Simulation summary

According to r2SCAN, an O atom (bonded to 1 In, 1 Ga and 1 Zn; 2.79 Å from the defect) at an O vacancy holding two H (charge +2; as one H on metal and a hydroxyl; the missing O was bonded to 3 In and 1 Zn; nearest metals Zn at 1.7 Å, In at 2.2 Å, In at 2.3 Å, In at 2.5 Å and Zn at 3.0 Å) in amorphous InGaZnO4 (remark: not checked against measurements; a learned potential made the glass; without the cell's charged background, about 0.2 eV higher per unit of positive charge; with the core hole its sign may differ) has an initial-state O 1s core-level shift (CLS) from the mean O binding energy in the defect-free film of -0.02 eV and an initial-state O 1s core-level binding energy shift relative to the same atom in the defect-free structure of 0.03 eV.